Simulation summary

R8 Ge (R-3) by DFT (PBEsol) => unit-cell edge length a 9.862 Å, unit-cell edge length c 5.864 Å
CoNiGeSi (Pmc2_1), (010) slab, 17.5 Å thin film by DFT (PBEsol) => work function 4.39 eV